Calculated properties

According to Stillinger-Weber (force field), Zn$_3$S$_2$Se (#119) ((100)-plane biaxial strain: -1.5%) has an energy relative to the unstrained structure of 3.784 meV atom⁻¹ and a mean in-plane stress (negative in compression) of -1.996 GPa.